Calculations on an O atom (bonded to 1 In, 1 Ga and 2 Zn at 1.94 to 2.21 Å) in amorphous InGaZnO$_{4}$ (defect-free, quenched sample 6) with LAK on r2SCAN geometries (remark: such values missed their lab check; a learned potential made the glass) yield a quadrupole coupling C_Q of ¹⁷O of -3.26 MHz.